At the SCAN+rVV10 level, MnTe2 (P-3m1) shows a magnetic moment per atom of 1.05 Bohr magnetons per atom.
According to MACE-MPA-0 (machine-learned potential), InPd2SnBi (C2/m, No. 12) has an incompressibility of 64 GPa.